DFT results

crystal; case; functional; remark; solute binding energy relative to a substitutional site in bulk W, negative if bound [eV]
Re at the bcc W Σ9 (114)[1-10] symmetric tilt GB; W substitutional site, 2.1 Å off the boundary plane, 1 solute/0.85 nm²; r²SCAN; this method missed its lab check; -0.28